crystal & space group & method & result \\
\hline
Ba3Pd3Sn2 & Pnma & r²SCAN & DOS at the Fermi level 0.47 per eV per atom \\
C6H6IN & P32 & r2SCAN+rVV10 & conduction-band effective mass 3.50 m0 \\
La2FeGaO6 & P21/c & r2SCAN+U & principal component of the electric field gradient at the gallium site -0.54 ×10²¹ V/m²; asymmetry parameter of the electric field gradient at Ga 0.32; magnitude of the Ga quadrupole coupling constant 2.23 MHz; highest pure quadrupole resonance frequency of gallium 1.13 MHz \\
Au$_{6}$InSn intermetallic & P4/mmm, No. 123 & r²SCAN & ε$_{2}$^inter(3 eV) 7.6; ε$_{2}$^inter(5 eV) 5.3 \\
Y6GaAs2Se3 & C2/m & r²SCAN & average interband ε₂ between 800 and 2500 nm 12 \\
Sc$_{2}$CoSn$_{2}$ intermetallic & C2/m, No. 12 & r²SCAN & volume 20 A^3/atom \\
AgIn$_{4}$Ga intermetallic & I4/mcm, No. 140 & r²SCAN & 11 component of the elastic stiffness tensor in Voigt notation 66.4 GPa; 12 component of the elastic stiffness tensor in Voigt notation 36.2 GPa; 13 component of the elastic stiffness tensor in Voigt notation 45.0 GPa; 33 component of the elastic stiffness tensor in Voigt notation 63.2 GPa; 44 component of the elastic stiffness tensor in Voigt notation 0.8 GPa; 66 component of the elastic stiffness tensor in Voigt notation 8.8 GPa \\
cesium manganese tin bromide (Cs$_{4}$Mn$_{3}$SnBr$_{12}$) & Im-3m, No. 229 & r2SCAN+U+rVV10 & magnetization M 0.0 Bohr magnetons per atom \\